Simulation summary

Within r2SCAN meta-GGA, an In atom (bonded to 5 O; to 6 O without the defect; 2.35 Å from the defect) at an O vacancy holding one H (charge +1; as H on metal; the missing O was bonded to 2 In and 1 Zn; nearest metals Zn at 1.9 Å, In at 2.1 Å, In at 2.3 Å, Ga at 3.2 Å and Ga at 3.3 Å) in a-InGaZnO<sub>4</sub> obtained at a quenching rate of 270 K ps⁻¹ (remark: not checked against measurements; a learned potential made the glass; without the cell's charged background, about 0.2 eV higher per unit of positive charge; with the core hole its sign may differ) is found to have an In 1s BE shift (initial state only) vs. mean In BE of the defect-free film of 0.04 eV and an In 1s BE shift (initial state only, same atom, defective minus pristine) of 0.71 eV.